DFT results

Crystal	Symmetry	Theory	Computed E_gap [eV]
tetragonal intermetallic Ti2ZrNi	P4/mmm	HISS	0.00
La3AuGa2	P4/mmm	r2SCAN+SOC	0.00